DFT results

Formula; Case; Functional; Remark; Result
2×1-reconstructed Si(001), otherwise H-terminated; "reaction SiH2CH3* + H* → SiH2* + CH4(g) (elimination from an adsorbed fragment; the group's CH3 leaves with the other site's H) at neighbouring atoms of two dimers in one row (Ge-SiH2CH3 and Ge-H), slab model with a 2.36 nm² lateral cell"; ωB97M-V//r2SCAN+rVV10 with a CCSD(T) cluster correction; "not checked against measurements; the path's product lies well above the lowest"; reverse barrier (from the adsorbed products) 0.63 eV
Mo/GaS monolayer with one upper-face S monovacancy (one Mo atom, no substrate); -; HSE06+rVV10 on r2SCAN+rVV10 geometries; "not checked against measurements; a trap on the path costs more to leave; from below, a trap on the path costs more to leave; assumes that the spin changes freely"; "barrier to pass through the sheet from where it lands (from above) 2.11 eV; barrier to pass through the sheet from where it lands (from below) 0.78 eV"